r2SCAN molecular dynamics gives the recoil ejection of H from the surface of Ge(100)-(2×1), with one SH and one H on each dimer, and every SH on the same side of the row (kick along the outward normal to the H atom, which has 1 H-Ge bond to the surface and lies 0.89 Å below the highest atom, 1.28 nm² cell at 0 K, one trajectory after a recoil of 3.314 eV) a magnetization integrated over the atomic spheres of the H at 2.26 fs of 0.00 μ_B, a magnetization integrated over the atomic spheres of the H at 5.28 fs of 0.00 μ_B, a magnetization integrated over the atomic spheres of the H at 9.8 fs of 0.33 μ_B and a magnetization integrated over the atomic spheres of the H at 16.14 fs of 0.36 μ_B.